DFT results

- IrNiO4, (010) slab, ~12 Å thick ({110} of the parent tetragonal lattice), outermost O replaced by S: r²SCAN magnetization M 0.24 Bohr magnetons per atom
- Pd13Ni2 (1 0 0) (P-1), 9.3 Å thick film: v2-sregTM magnetization M 0.45 Bohr magnetons per atom
- Ba2MoWO6 (Fm-3m): r²SCAN magnetization M 0.20 Bohr magnetons per atom
- MnFeAs (10-10) (P-62m), 5.4 Å thick film: r²SCAN magnetization M 2.05 Bohr magnetons per atom
- Co2PdNi6 (0 0 1) (C2/m), 7.1 Å thick film: HSE magnetization M 1.09 Bohr magnetons per atom
- FePt2 (I4/mmm): MS1 magnetization M 1.24 Bohr magnetons per atom
- sanguite (KCuCl3): vdW-DF2 (remark: not the ground state) magnetization M 0.20 Bohr magnetons per atom
- FeB2 (10-10) (P6_3/mmc), 9.6 Å thick film: GGA-PBEsol magnetization M 0.07 Bohr magnetons per atom